DFT results

## BiSbSe2Te in R3m
PBE+D3(BJ) results
orientationally averaged effective hole mass (harmonic average): 0.125 m0

## Cd1 Mo1 O8 W1 Zn1 in P2, No. 3
LDA results
remark: doubtful
orientationally averaged effective hole mass (harmonic average): 1.044 m0